Calculated properties

r2SCAN on HSE06 geometries predicts that the point defect $\mathrm{Pt_{Si}}$ in diamond cubic Si (space group Fd-3m) (charge +1, spin 1/2, about C3v symmetry, nucleus: Si with 4 Si at 2.35 to 2.37 Å, 7.79 Å from the atom with the most spin, mean of 3 alike) (remark: the isotropic part lacks core polarization) has a ²⁹Si Fermi contact term of -11.7 MHz and a ²⁹Si dipolar hyperfine coupling T (A∥ = a$_{iso}$ + 2T) of -2.08 MHz.